{"formula": "rock salt MgO", "case": "(B_Mg–Li_Mg) defect complex, charge -1, spin 1/2, about Cs symmetry, nucleus: Mg with 6 O at 2.04 to 2.14 Å and 1 B at 2.51 Å, 2.51 Å from the atom with the most spin, mean of 2 alike", "xc": "DD-PBE0 on HSE06 geometries", "remark": "the isotropic part lacks core polarization", "²⁵Mg Fermi contact term a_iso [MHz]": -3.17, "²⁵Mg axial hyperfine parameter b (A∥ = a + 2b) [MHz]": -0.15}
{"formula": "beta-Ga2O3", "sg": "C2/m", "case": "Ge on Ga's site next to Mg on Ga's site, charge +1, spin 1/2, on the Ga site with 4 O at a mean 1.84 Å and the Ga site with 6 O at a mean 2.00 Å, about C1 symmetry, nucleus: Mg with 6 O at 1.99 to 2.11 Å, part of the defect, 2.1 Å from the atom with the most spin", "xc": "PBEsol on HSE06 geometries", "remark": "the isotropic part lacks core polarization", "²⁵Mg Fermi contact term a_iso [MHz]": 1.46, "²⁵Mg axial hyperfine parameter b (A∥ = a + 2b) [MHz]": -0.16}
{"formula": "4H-SiC", "sg": "P63mc", "case": "Mg on Si's site next to vanadium (V, which isn't a vacancy) on Si's site, 4H polytype, charge +1, spin 1, on the hexagonal site of Si and the quasi-cubic site of Si, about Cs symmetry, nucleus: Mg with 4 C at 2.09 to 2.16 Å, part of the defect, 2.12 Å from the atom with the most spin", "xc": "DD-PBE0 on HSE06 geometries", "remark": "the isotropic part lacks core polarization", "²⁵Mg Fermi contact term a_iso [MHz]": 8.50, "²⁵Mg axial hyperfine parameter b (A∥ = a + 2b) [MHz]": 1.60}
{"formula": "θ-Al2O3", "sg": "C2/m", "case": "Mg on Al's site, charge +1, spin 1, on the Al site with 6 O at a mean 1.93 Å, about Cs symmetry, nucleus: Mg with 6 O at 1.94 to 2.12 Å, part of the defect, 2.11 Å from the atom with the most spin", "xc": "PBEsol on HSE06 geometries", "remark": "the isotropic part lacks core polarization", "²⁵Mg Fermi contact term a_iso [MHz]": 1.32, "²⁵Mg axial hyperfine parameter b (A∥ = a + 2b) [MHz]": 0.05}